Formula & Space group & Case & Theory & Nearest-neighbour Br–W distance, charge state 0 [Å] & Bromine displacement from the lattice site in the 0 charge state [Å] \\
\hline
2H-WS$_{2}$ & P6$_{3}$/mmc, No. 194 & Br substitutional on S & HSE & 2.59 & 0.33 \\